DFT results

r2SCAN+rVV10 gives KCrTe2 (Fd-3m) a density of 5.03 g/cm³, an energy above competing phases of 66 meV/atom and a cohesive energy of 3.16 eV/atom.
r²SCAN predicts that MoTiN₃ (C2/m) has a density of 6.06 g/cm³ and a cohesive energy of 5.98 eV/atom.
r2SCAN+rVV10 predicts that LaSbTe₃ (P2/c) has a density of 6.67 g/cm³, an energy above competing phases of 32 meV/atom, a cohesive energy of 3.90 eV/atom and a states at Fermi level of 0.13 per eV per atom.
r²SCAN gives PtZr₃B₃ (P2/m) a density of 8.76 g/cm³, an energy above competing phases of 64 meV/atom, a cohesive energy of 6.87 eV/atom and a states at Fermi level of 0.36 per eV per atom.
r²SCAN gives SnSi₅ (P2/m) a density of 3.18 g/cm³, a cohesive energy of 4.38 eV/atom and a states at Fermi level of 0.072 per eV per atom.
r²SCAN gives PdBeF₆ (P2₁/c) a density of 4.04 g/cm³, an energy above competing phases of 23 meV/atom and a cohesive energy of 3.76 eV/atom.
r2SCAN+U+rVV10 gives TiNi₂BiO₆ (R3) a density of 6.97 g/cm³ and an energy above competing phases of 88 meV/atom.
r2SCAN+rVV10 gives TlSe-type thallium indium telluride a density of 7.27 g/cm³, an energy above competing phases of -78 meV/atom and a cohesive energy of 2.98 eV/atom.
r²SCAN predicts that Nb₂CrO₃ (P4/mmm) has a density of 6.74 g/cm³, an energy above competing phases of 107 meV/atom, a cohesive energy of 6.19 eV/atom and a states at Fermi level of 0.27 per eV per atom.
r2SCAN+U gives CaMnO2 (C2/c) a density of 4.28 g/cm³.
r2SCAN+rVV10 gives NiAs-type nickel monotelluride a density of 8.59 g/cm³, a cohesive energy of 3.88 eV/atom and a states at Fermi level of 0.65 per eV per atom. In the lab, NiTe (P63/mmc) shows a density of 8.47 g/cm³ (imgreite, calculated from X-ray cell) and a cohesive energy of 3.42 eV per atom (heats of formation).
r2SCAN+rVV10 gives AlBSF₄ (P2₁) a density of 2.53 g/cm³, an energy above competing phases of 50 meV/atom and a cohesive energy of 5.26 eV/atom.
r²SCAN gives CrNiAg2 (I4/mmm) a density of 9.01 g/cm³, an energy above competing phases of 191 meV/atom, a cohesive energy of 3.28 eV/atom and a states at Fermi level of 0.60 per eV per atom.
r²SCAN predicts that Hf₂SiN₄ (Pnma) has a density of 9.65 g/cm³, an energy above competing phases of 130 meV/atom and a cohesive energy of 6.77 eV/atom.
r2SCAN+rVV10 predicts that Nb₂S₅ (P2₁/m) has a density of 4.22 g/cm³, an energy above competing phases of 17 meV/atom, a cohesive energy of 5.20 eV/atom and a states at Fermi level of 0.23 per eV per atom.
r²SCAN predicts that Cu₆CaO₈ (Fm3̄m) has a density of 4.75 g/cm³, an energy above competing phases of 78 meV/atom, a cohesive energy of 4.25 eV/atom and a states at Fermi level of 0.16 per eV per atom.
r2SCAN+U gives barium diuranate (BaU₂O₇) (I4/mmm) a density of 8.09 g/cm³ and an energy above competing phases of 148 meV/atom.
r²SCAN predicts that TaLi₂O₃ (Pmc2₁) has a density of 7.19 g/cm³, an energy above competing phases of 24 meV/atom and a cohesive energy of 5.92 eV/atom.
r²SCAN gives IrHfAg₂O₅ (P2₁) a density of 9.60 g/cm³, an energy above competing phases of 54 meV/atom, a cohesive energy of 5.29 eV/atom and a states at Fermi level of 0.14 per eV per atom.
HSE06+D3 predicts that Ti8RuCu2Te (C2/m) has a density of 6.81 g/cm³ and an energy above competing phases of 45 meV/atom.
r²SCAN predicts that IrCd₃O₆ (P2/c) has a density of 8.35 g/cm³, an energy above competing phases of 55 meV/atom and a cohesive energy of 3.76 eV/atom.
r²SCAN gives La₂Sr₃As₄ (Pnma) a density of 4.83 g/cm³, an energy above competing phases of 98 meV/atom and a cohesive energy of 4.22 eV/atom.
PBEsol predicts that Mo₅V₂TaLi₄N₁₂ (P321) has a density of 7.22 g/cm³, an energy above competing phases of 7 meV/atom and a states at Fermi level of 0.36 per eV per atom.
r2SCAN+rVV10 gives BiSrCs (Pnma) a density of 5.25 g/cm³, an energy above competing phases of -44 meV/atom and a cohesive energy of 2.66 eV/atom.